{"compound": "amorphous SiO2 with 4.1 OH per nm²", "system": "reaction O-H* + Hf(NMe2)4 → O-Hf(NMe2)3* + HNMe2 (Hf(NMe2)4 = tetrakis(dimethylamido)hafnium) at a full inhibitor layer of butyl(dimethylamino)dimethylsilane (bound by SiMe2(nBu)(NMe2) + H* → SiC6H15* + C2H7N; 2.1 per nm²), less one molecule per cell,, 1.45 nm² cell, gas at 10 Pa", "method": "transition-state theory on rev-vdW-DF2//r2SCAN+rVV10", "remark": "not checked against measurements; from a constrained structure, not a true saddle; one patch of a glass that a learned potential made; the slab has a lower form; with estimated vibrations", "Arrhenius activation energy at 250 °C, relative to the adsorbed state [eV]": 0.13, "log10 of the rate constant from the adsorbed state in s⁻¹ at 250 °C": 8.7, "log k_b (base 10, backward reaction, s⁻¹) at 250 °C": 4.0, "log10 of the reaction probability per surface collision at 250 °C": -1.7}
{"compound": "bare Mo(110)", "system": "reaction [C5H7O2]* + Mo(PhEt)2 → [C5H7O2]Mo(PhEt)* + PhEt (Mo(PhEt)2 = bis(ethylbenzene)molybdenum) at a full inhibitor layer of acetylacetone (enol) (bound by Hacac → C5H7O2* + ½ H2; 3.3 per nm²), 1.54 nm² cell, gas at 10 Pa", "method": "transition-state theory on r2SCAN+rVV10", "remark": "not checked against measurements; from a constrained structure, not a true saddle; the true top may be higher; with estimated vibrations", "Arrhenius activation energy at 250 °C, relative to the adsorbed state [eV]": 1.39, "log10(A / s⁻¹) for the reaction from the adsorbed state at 250 °C": 12.5, "log10 of the rate constant from the adsorbed state in s⁻¹ at 250 °C": -0.9, "log10 of the reaction probability per surface collision at 250 °C": -18.2}
{"compound": "Si(100)-(2×1), with one OH and one H on each dimer, and every OH on the same side of the row", "system": "reaction O-H* + HfCl4 → O-HfCl3* + HCl, 1.18 nm² cell, gas at 10 Pa", "method": "transition-state theory on ωB97M-V//r2SCAN+rVV10", "remark": "r2SCAN+rVV10 missed its lab check on sticking probabilities", "Arrhenius activation energy at 250 °C, relative to the adsorbed state [eV]": 0.70, "log10 of the rate constant from the adsorbed state in s⁻¹ at 250 °C": 5.8, "log k_b (base 10, backward reaction, s⁻¹) at 250 °C": 11.2, "log10 of the reaction probability per surface collision at 250 °C": 0.0}
{"compound": "a-HfO2 with a surface OH coverage of 6.7 per nm²", "system": "reaction O-H* + HfCpCl3 → O-Hf(C5H5)Cl2* + HCl (HfCpCl3 = trichloro(cyclopentadienyl)hafnium) at a full inhibitor layer of (dimethylamino)trimethylsilane (bound by SiMe3(NMe2) + H* → SiC3H9* + C2H7N; 2.5 per nm²), less one molecule per cell,, cell footprint 1.19 nm², gas pressure set to 10 Pa", "method": "transition-state theory on optB88-vdW//r2SCAN+rVV10", "remark": "not checked against measurements; one patch of a glass that a learned potential made; with estimated vibrations", "Arrhenius activation energy at 250 °C, relative to the adsorbed state [eV]": 1.13, "log10 of the rate constant from the adsorbed state in s⁻¹ at 250 °C": 3.2, "log k_b (base 10, backward reaction, s⁻¹) at 250 °C": 10.6, "log10 of the reaction probability per surface collision at 250 °C": -3.7}
{"compound": "pristine Pt(111)", "system": "reaction MoOF4 → MoF4* + O*, cell footprint 1.07 nm², gas pressure set to 10 Pa", "method": "transition-state theory on rev-vdW-DF2//r2SCAN+rVV10", "remark": "this method missed its lab check on sticking probabilities; its electronic state is in doubt; with estimated vibrations", "Arrhenius activation energy at 250 °C, relative to the adsorbed state [eV]": 1.34, "log10 of the rate constant from the adsorbed state in s⁻¹ at 250 °C": -0.8, "log k_b (base 10, backward reaction, s⁻¹) at 250 °C": 5.9, "log₁₀ of the forward reaction rate per surface site (s⁻¹) at 250 °C, back reaction ignored": -9.8}
{"compound": "amorphous Si3N4 film surface with NH2 and NH site densities of 4.3 and 4.3 nm⁻², respectively", "system": "reaction N-H* + Ru(C6H6)(chd) → N-Ru(C6H6)(chd·H)* (Ru(C6H6)(chd) = (benzene)(1,3-cyclohexadiene)ruthenium), cell footprint 1.16 nm², gas pressure set to 10 Pa", "method": "transition-state theory on optB88-vdW//r2SCAN+rVV10", "remark": "r2SCAN+rVV10 missed its lab check on sticking probabilities; a lower path may exist; its edge-sharing tetrahedra may be unusually reactive; one patch of a glass that a learned potential made; other bonds change too; the slab has a lower form", "Arrhenius activation energy at 250 °C, relative to the adsorbed state [eV]": 1.52, "log10 of the rate constant from the adsorbed state in s⁻¹ at 250 °C": -1.4, "log k_b (base 10, backward reaction, s⁻¹) at 250 °C": 7.1, "log₁₀ of the forward reaction rate per surface site (s⁻¹) at 250 °C, back reaction ignored": -6.2}
{"compound": "clean TiN(100) surface", "system": "reaction TiCl4 → TiCl3* + Cl* at a full inhibitor layer of butanethiol (bound by BuSH → C4H9S* + ½ H2; 5.6 per nm²), cell footprint 1.78 nm², gas pressure set to 10 Pa", "method": "transition-state theory on rev-vdW-DF2//r2SCAN+rVV10", "remark": "not checked against measurements; from a constrained structure, not a true saddle; the inhibitors move aside, over an unknown barrier; the reference layer relaxed to a lower form; the top may be a constrained point on the way into the layer; with estimated vibrations", "Arrhenius activation energy at 250 °C, relative to the adsorbed state [eV]": 2.85, "log10 of the rate constant from the adsorbed state in s⁻¹ at 250 °C": -15.4, "log₁₀ of the forward reaction rate per surface site (s⁻¹) at 250 °C, back reaction ignored": -25.3}
{"compound": "amorphous Al2O3 with 7.2 OH per nm²", "system": "reaction Mo(MeCp)(CO)2(NO) → Mo(MeCp)(CO)(NO)* + CO (Mo(MeCp)(CO)2(NO) = dicarbonyl(methylcyclopentadienyl)(nitrosyl)molybdenum) at a full inhibitor layer of bis(dimethylamino)dimethylsilane (bound by SiMe2(NMe2)2 + H* → SiC4H12N* + C2H7N; 1.8 per nm²), less one molecule per cell,, 1.11 nm² cell, gas at 10 Pa", "method": "transition-state theory on r2SCAN+rVV10", "remark": "not checked against measurements; an unconfirmed saddle; one patch of a glass that a learned potential made; the slab has a lower form; with estimated vibrations", "Arrhenius activation energy at 250 °C, relative to the adsorbed state [eV]": 1.38, "log10(A / s⁻¹) for the reaction from the adsorbed state at 250 °C": 13.1, "log10 of the rate constant from the adsorbed state in s⁻¹ at 250 °C": -0.2, "log k_b (base 10, backward reaction, s⁻¹) at 250 °C": 5.7, "log10 of the reaction probability per surface collision at 250 °C": -9.6}
{"compound": "pristine W(110)", "system": "reaction HfCl4 → HfCl3* + Cl* at a full inhibitor layer of 1-hexyne (bound by BuCCH → C6H9* + ½ H2; 5.4 per nm²), less one molecule per cell,, cell footprint 1.48 nm², gas pressure set to 10 Pa", "method": "transition-state theory on r2SCAN+rVV10", "remark": "not checked against measurements; from a constrained structure, not a true saddle; the top may be a constrained point on the way into the layer; with estimated vibrations", "Arrhenius activation energy at 250 °C, relative to the adsorbed state [eV]": 1.23, "log10(A / s⁻¹) for the reaction from the adsorbed state at 250 °C": 12.1, "log10 of the rate constant from the adsorbed state in s⁻¹ at 250 °C": 0.3, "log₁₀ of the forward reaction rate per surface site (s⁻¹) at 250 °C, back reaction ignored": -9.2}
{"compound": "pristine Ru(0001)", "system": "reaction Hf(MeCp)2Me(OMe) → C14H19HfO* + H* (by C-H scission; Hf(MeCp)2Me(OMe) = methoxo(methyl)bis(methylcyclopentadienyl)hafnium) at a full inhibitor layer of pyridine (bound by pyridine → pyridine*; 2.5 per nm²), cell footprint 1.57 nm², gas pressure set to 10 Pa", "method": "transition-state theory on rev-vdW-DF2//r2SCAN+rVV10", "remark": "not checked against measurements; the inhibitors move aside, over an unknown barrier; with estimated vibrations", "Arrhenius activation energy at 250 °C, relative to the adsorbed state [eV]": 1.12, "log10 of the rate constant from the adsorbed state in s⁻¹ at 250 °C": -0.3, "log k_b (base 10, backward reaction, s⁻¹) at 250 °C": 2.5, "log10 of the reaction probability per surface collision at 250 °C": -12.9}
{"compound": "Si0.5Ge0.5(100), with OH on each dimer's Si and H on its Ge, on alternate sides of the row", "system": "reaction aniline → NHPh* + H* (by N-H scission, opening one of the surface's Si-Ge bonds), cell footprint 1.22 nm², gas pressure set to 10 Pa", "method": "transition-state theory on optB88-vdW//r2SCAN+rVV10", "remark": "r2SCAN+rVV10 missed its lab check on sticking probabilities; a higher saddle may lie on the way; one random arrangement of the alloy", "Arrhenius activation energy at 250 °C, relative to the adsorbed state [eV]": 0.91, "log10 of the rate constant from the adsorbed state in s⁻¹ at 250 °C": 3.2, "log k_b (base 10, backward reaction, s⁻¹) at 250 °C": 2.2, "log₁₀ of the forward reaction rate per surface site (s⁻¹) at 250 °C, back reaction ignored": -2.8}
{"compound": "a-Ta2O5 with a surface OH coverage of 4.7 per nm²", "system": "reaction O-H* + MoO2Cl2 → O-MoO2Cl* + HCl at a full inhibitor layer of trimethoxy(propyl)silane (bound by Si(nPr)(OMe)3 + H* → SiC5H13O2* + CH4O; 1.6 per nm²), less one molecule per cell,, cell footprint 1.27 nm², gas pressure set to 10 Pa", "method": "transition-state theory on optB88-vdW//r2SCAN+rVV10", "remark": "not checked against measurements; an unconfirmed saddle; one patch of a glass that a learned potential made; the slab has a lower form; with estimated vibrations", "Arrhenius activation energy at 400 °C, relative to the adsorbed state [eV]": 0.63, "log10 of the rate constant from the adsorbed state in s⁻¹ at 400 °C": 8.5, "log10 of the reaction probability per surface collision at 400 °C": -1.0}
{"compound": "pristine Cu(111)", "system": "reaction RuCp2 → C10H9Ru* + H* (by C-H scission; RuCp2 = bis(cyclopentadienyl)ruthenium) at a full inhibitor layer of ethanol (bound by EtOH → C2H5O* + ½ H2; 4.7 per nm²), cell footprint 1.48 nm², gas pressure set to 10 Pa", "method": "transition-state theory on rev-vdW-DF2//r2SCAN+rVV10", "remark": "not checked against measurements; an unconfirmed saddle; the inhibitors move aside, over an unknown barrier; with estimated vibrations", "Arrhenius activation energy at 250 °C, relative to the adsorbed state [eV]": 1.67, "log10 of the rate constant from the adsorbed state in s⁻¹ at 250 °C": -3.4, "log k_b (base 10, backward reaction, s⁻¹) at 250 °C": 8.2, "log10 of the reaction probability per surface collision at 250 °C": -16.4}
{"compound": "m-ZrO2(-111) hydroxylated with 4.5 bridging OH nm⁻²", "system": "reaction O-H* + HfCl4 → O-HfCl3* + HCl at a full inhibitor layer of acetylacetone (enol) (bound by Hacac + OH* → C5H7O2* + H2O; 3.0 per nm²), less one molecule per cell,, cell footprint 1.33 nm², gas pressure set to 10 Pa", "method": "transition-state theory on rev-vdW-DF2//r2SCAN+rVV10", "remark": "not checked against measurements; a lower path may exist; from a constrained structure, not a true saddle; the reference layer relaxed to a lower form; the top may be a constrained point on the way into the layer; with estimated vibrations", "Arrhenius activation energy at 250 °C, relative to the adsorbed state [eV]": 0.71, "log10 of the rate constant from the adsorbed state in s⁻¹ at 250 °C": 6.6, "log10 of the reaction probability per surface collision at 250 °C": 0.0}
{"compound": "a-TiO2 with a surface OH coverage of 4.1 per nm²", "system": "reaction O-H* + Ru(tmm)(CO)3 → O-Ru(CO)3(tmm·H)* (Ru(tmm)(CO)3 = tricarbonyl(trimethylenemethane)ruthenium) at a full inhibitor layer of trimethoxy(propyl)silane (bound by Si(nPr)(OMe)3 + H* → SiC5H13O2* + CH4O; 2.0 per nm²), less one molecule per cell,, cell footprint 1.46 nm², gas pressure set to 10 Pa", "method": "transition-state theory on r2SCAN+rVV10", "remark": "not checked against measurements; one patch of a glass that a learned potential made; with estimated vibrations", "Arrhenius activation energy at 250 °C, relative to the adsorbed state [eV]": 1.19, "log10(A / s⁻¹) for the reaction from the adsorbed state at 250 °C": 12.5, "log10 of the rate constant from the adsorbed state in s⁻¹ at 250 °C": 1.0, "log k_b (base 10, backward reaction, s⁻¹) at 250 °C": 2.2, "log₁₀ of the forward reaction rate per surface site (s⁻¹) at 250 °C, back reaction ignored": -5.6}
{"compound": "pristine Co(0001)", "system": "reaction BuPO3H2 → O2P(OH)Bu* + H* (by O-H scission; BuPO3H2 = butylphosphonic acid), cell footprint 1.47 nm², gas pressure set to 10 Pa", "method": "transition-state theory on rev-vdW-DF2//r2SCAN+rVV10", "remark": "this method missed its lab check on sticking probabilities", "Arrhenius activation energy at 250 °C, relative to the adsorbed state [eV]": 0.19, "log10 of the rate constant from the adsorbed state in s⁻¹ at 250 °C": 11.4, "log k_b (base 10, backward reaction, s⁻¹) at 250 °C": 4.1, "log10 of the reaction probability per surface collision at 250 °C": 0.0}
{"compound": "amorphous WO3 with 4.1 OH/nm² (model of the native oxide on W)", "system": "reaction O-H* + MoO2Cl2 → O-MoO2Cl* + HCl at a full inhibitor layer of acetic acid (bound by AcOH + OH* → C2H3O2* + H2O; 3.4 per nm²), less one molecule per cell,, cell footprint 1.46 nm², gas pressure set to 10 Pa", "method": "transition-state theory on r2SCAN+rVV10", "remark": "not checked against measurements; one patch of a glass that a learned potential made; with estimated vibrations", "Arrhenius activation energy at 400 °C, relative to the adsorbed state [eV]": 0.83, "log10(A / s⁻¹) for the reaction from the adsorbed state at 400 °C": 13.2, "log10 of the rate constant from the adsorbed state in s⁻¹ at 400 °C": 7.0, "log k_b (base 10, backward reaction, s⁻¹) at 400 °C": 11.1, "log10 of the reaction probability per surface collision at 400 °C": -4.6}
{"compound": "Cu2O(100) model of the Cu native oxide, with 5.6 bridging OH sites per nm²", "system": "reaction [C4H9S]* + Ru(EtCp)2 → EtCp* + [C4H9S]Ru(EtCp) (Ru(EtCp)2 = bis(ethylcyclopentadienyl)ruthenium) at a full inhibitor layer of butanethiol (bound by BuSH + OH* → C4H9S* + H2O; 5.6 per nm²), cell footprint 1.43 nm², gas pressure set to 10 Pa", "method": "transition-state theory on r2SCAN+rVV10", "remark": "not checked against measurements; a surface atom is drawn up, over an unknown barrier; an inhibitor lifts off the surface, over an unknown barrier; crowded by its periodic images; from a constrained structure, not a true saddle; with estimated vibrations", "Arrhenius activation energy at 250 °C, relative to the adsorbed state [eV]": 6.11, "log10(A / s⁻¹) for the reaction from the adsorbed state at 250 °C": 14.0, "log10 of the rate constant from the adsorbed state in s⁻¹ at 250 °C": -44.8}